Computed values

Crystal; Space group; System; Functional; Remark; Solution energy of Bi relative to bulk Bi and bulk Al [eV]
Cu-Al compound CuAl2; I4/mcm, #140; substitutional Bi on the Al site; optB86b-vdW on r²SCAN geometries; not checked against measurements; 1.30